## cubic GaAs (F-43m), lattice As atom given an initial recoil energy, PKA coordinated by 4 Ga, 144-atom supercell, 0 K, recoil direction [0.17 -1 0.01], 48° from the direction to a bonded neighbor, impact parameter 1.6 Å with the Ga atom 4.4 Å ahead, single trajectory, PKA energy 15.7 eV
r2SCAN molecular dynamics results
t(E_pot,max): 193.5 fs
distance of the primary knock-on atom (PKA) from its initial position when the potential energy is highest: 4.67 Å
minimum As–As pair separation r_min attained in the simulation box: 2.18 Å
closest approach between any arsenic atom and any gallium atom in the cell: 1.98 Å
minimum Ga–Ga pair separation r_min attained in the simulation box: 2.25 Å

## monoclinic ordered Hf₀.₅Zr₀.₅O₂ (Pc), H at an interstitial site (Hᵢ), C1-symmetric defect in the -1 charge state, polar orthorhombic host with alternating hafnium and zirconium (001) planes
DFT-r2SCAN results
bond length r(H–Zr) at the defect centre (96-site cell, one-point Brillouin-zone sampling): 1.947 Å
total magnetic moment (spin contribution): 0 μB

## CH₃C(CH₃)CH₃ adsorbate on the Hf/N-terminated HfN(100) facet
RPBE//rev-vdW-DF2 results
remark: the same calculation in rev-vdW-DF2 missed its lab check; the program warned about an electronic state
reaction energy of formation from gaseous CH₄ and gaseous H₂: 3.04 eV

## junction of (110)-oriented bcc tungsten and (111)-oriented fcc copper with 3 atoms of oxygen per nm² between them, stacking from bottom to top, 14:18 coincidence cell, strain ≤ 1.3%, close-packed rows rotated by 6° from one crystal to the next
RPBE results
remark: the same calculation in r2SCAN missed its lab check; an idealized interface
lowest work of separation over all cuts: 1.84 J m⁻²